Calculated properties

r2SCAN meta-GGA gives La<sub>8</sub>RuIr<sub>5</sub> (space group I-4, #82) an average Bader volume of La of 22.3 Å3, an average Bader volume of Ru of 29.1 Å3 and an average Bader volume of Ir of 30.8 Å3.
r2SCAN meta-GGA predicts that Hf<sub>2</sub>Fe<sub>5</sub>B<sub>4</sub> (space group Fmmm, #69) has an average Bader volume of Hf of 12.4 Å3, an average Bader volume of Fe of 11.1 Å3 and an average Bader volume of B of 9.2 Å3.
r2SCAN meta-GGA predicts that V5W2Mo4 (space group C2/m) has an average Bader volume of V of 11.6 Å3, an average Bader volume of W of 17.4 Å3 and an average Bader volume of Mo of 16.8 Å3.
r2SCAN+rVV10 predicts that CsTlAgI<sub>3</sub> (space group P2<sub>1</sub>/m, #11) has an average Bader volume of Cs of 39.7 Å3, an average Bader volume of Tl of 33.1 Å3, an average Bader volume of Ag of 23.4 Å3 and an average Bader volume of I of 50.3 Å3.